Computed values

At the r2SCAN+SOC level, Ca2Pt2In (space group C2/c, monoclinic) shows a DOS within ~0.2 eV of EF of 0.334 states/eV per atom.

At the LDA level, Re3Ir (space group Pm-3m) (+1% biaxial strain in the (001) plane) shows a DOS within ~0.2 eV of EF of 0.736 states/eV per atom and a mean Fermi velocity ⟨vF⟩ of 5.551 10⁵ m/s.